- BaSrHgP2 (Cmc21): r²SCAN hole eff. mass (directional harmonic avg.) 0.298 m₀
- ordered Cd₀.₂₅Hg₀.₂₅Zn₀.₅Se (P-42m): vdW-DF2 formation energy -0.52 eV atom⁻¹
- ordered In₀.₇₅Al₀.₂₅P (R3m): PBEsol atomic volume 24.1 Å³ per atom
- B3AlP3As (Pmm2): PBEsol electronic density of states near the Fermi level (within about 0.2 eV) 0.098 states/eV per atom, G_VRH 84.35 GPa, E_VRH 208.4 GPa, VRH Poisson's ratio 0.235, empirical Vickers hardness estimate 12.74 GPa, isotropic aggregate VP 8.495 km/s